Crystal, Symmetry, System, Functional, Result, measured
Ti3NiSi8, P4/mmm, -, r²SCAN, ρ 3.84 g/cm3; E_hull (compound itself excluded from the hull) 137 meV per atom; atomization energy per atom 5.03 eV atom⁻¹; density of states at the Fermi level 0.47 per eV per atom, -
MgP2Zn2, P-3m1, -, r²SCAN, ρ 4.17 g/cm3; E_hull (compound itself excluded from the hull) -28 meV per atom; atomization energy per atom 2.77 eV atom⁻¹, -
HLu2NbO6, P1, -, r²SCAN, ρ 8.02 g/cm3; E_hull (compound itself excluded from the hull) 32 meV per atom; atomization energy per atom 6.61 eV atom⁻¹, -
half-Heusler YAuSn, F-43m, -, r²SCAN, ρ 8.95 g/cm3; E_hull (compound itself excluded from the hull) -176 meV per atom; atomization energy per atom 4.56 eV atom⁻¹, -
PbFCl-type lanthanum oxide chloride, -, -, vdW-DF3-opt2, ρ 5.49 g/cm3; E_hull (compound itself excluded from the hull) -211 meV per atom, "density = 5.41 g/cm³ (PbFCl type, X-ray density from lattice constants, X-ray diffraction)"
Sc2Pt2Sn, P4/mbm, -, r²SCAN, ρ 10.47 g/cm3; E_hull (compound itself excluded from the hull) 35 meV per atom; atomization energy per atom 5.69 eV atom⁻¹; density of states at the Fermi level 0.50 per eV per atom, -
Ba2O11Ra3Zr3, P4mm, -, r²SCAN, ρ 7.26 g/cm3; E_hull (compound itself excluded from the hull) 0 meV per atom; atomization energy per atom 6.37 eV atom⁻¹, -
F12K4Ni3, P4/mmm, -, r²SCAN+U, ρ 3.64 g/cm3; E_hull (compound itself excluded from the hull) 13 meV per atom, -
lithium nitridoferrate(III), P1, -, r²SCAN, ρ 3.16 g/cm3; atomization energy per atom 3.67 eV atom⁻¹, -
BeCs2Mn2Se4, P42/nnm, -, r²SCAN, ρ 4.46 g/cm3; E_hull (compound itself excluded from the hull) 27 meV per atom; atomization energy per atom 3.59 eV atom⁻¹, -
BiO4Pd2, P42/mmc, -, GGA-PBE, ρ 8.09 g/cm3; E_hull (compound itself excluded from the hull) 111 meV per atom; atomization energy per atom 3.85 eV atom⁻¹; density of states at the Fermi level 0.45 per eV per atom, -
CoCsO2, I-42d, -, r²SCAN+U, ρ 5.11 g/cm3; E_hull (compound itself excluded from the hull) 35 meV per atom, -
InO2Tl, R-3m, -, r²SCAN+rVV10, ρ 9.57 g/cm3; E_hull (compound itself excluded from the hull) 53 meV per atom; atomization energy per atom 4.07 eV atom⁻¹, -
LiO4Rb2Ta, Cmc21, -, r²SCAN+rVV10, ρ 4.86 g/cm3; E_hull (compound itself excluded from the hull) 23 meV per atom; atomization energy per atom 5.40 eV atom⁻¹, -
CsAgHgTe2, Cmme, -, r²SCAN+rVV10, ρ 6.43 g/cm3; E_hull (compound itself excluded from the hull) 50 meV per atom; atomization energy per atom 2.46 eV atom⁻¹, -
ScMn6Sn6, P6/mmm, -, GGA-PBE, ρ 7.97 g/cm3; E_hull (compound itself excluded from the hull) 15 meV per atom; atomization energy per atom 3.68 eV atom⁻¹; density of states at the Fermi level 0.38 per eV per atom, -
BiLiSn, F-43m, -, r²SCAN, ρ 7.19 g/cm3; atomization energy per atom 2.54 eV atom⁻¹; density of states at the Fermi level 0.11 per eV per atom, -
PdTe2Cl6, P-1, -, optB86b-vdW, ρ 3.70 g/cm3; E_hull (compound itself excluded from the hull) 55 meV per atom, -
Mn9Se8Br2, P2, -, r²SCAN+rVV10, ρ 4.43 g/cm3; E_hull (compound itself excluded from the hull) 75 meV per atom; atomization energy per atom 3.83 eV atom⁻¹, -
AgF3Ni, Pm-3m, -, GGA-PBE, ρ 5.78 g/cm3; E_hull (compound itself excluded from the hull) 19 meV per atom; atomization energy per atom 3.53 eV atom⁻¹, -
GeNa2Si, C2/c, NSP calculation, r²SCAN, ρ 2.53 g/cm3; atomization energy per atom 2.81 eV atom⁻¹, -
LaO4Pa, I41/amd, -, r²SCAN, ρ 8.57 g/cm3; E_hull (compound itself excluded from the hull) 35 meV per atom, -
Ge6MgMn6, P6/mmm, -, r²SCAN, ρ 7.06 g/cm3; E_hull (compound itself excluded from the hull) 57 meV per atom; atomization energy per atom 3.54 eV atom⁻¹; density of states at the Fermi level 0.37 per eV per atom, -
Cs2CuS2, I4/mmm, -, r²SCAN, ρ 3.30 g/cm3; E_hull (compound itself excluded from the hull) 142 meV per atom; atomization energy per atom 3.09 eV atom⁻¹; density of states at the Fermi level 0.80 per eV per atom, -